Pb31BiTe32 [Pm-3m] / r2SCAN+rVV10 / bulk modulus: 45 GPa
Sr₅ZrNb₃Te₆ [I4/mmm, #139] / DFT-PBEsol / bulk modulus: 47 GPa
NiSe2O7 [P21] / r2SCAN+U+rVV10 / bulk modulus: 42 GPa
SrIr3Ge3 [I4/mmm] / DFT-r2SCAN / bulk modulus: 102 GPa